Simulation summary

[HSE12s] V2CGe (space group R3m), (11-20)-oriented surface, film 4.4 angstroms in thickness (remark: doubtful: it includes the strain energy of another functional's geometry): surface energy per unit area = 2.53 J m⁻²
[WC] CaAg2Ga2 (space group P4/nmm), (100)-oriented surface, film 8.6 angstroms in thickness: electron work function = 3.63 eV